Simulation summary

ordered CoAl₁.₅Ga₀.₅ (Pn-3m) by SCAN (remark: doubtful: it includes the strain energy of another functional's geometry) -> enthalpy of mixing ΔH_mix from the Fm-3m end members CoAl₂ and CoGa₂ -14.09 meV atom⁻¹